First-principles data

HfZr3Sb2P2 (space group P3m1) (-0.5% (10-10) biaxial strain) was studied in DFT (PBEsol), where its volume equals 20.4 Å³/atom.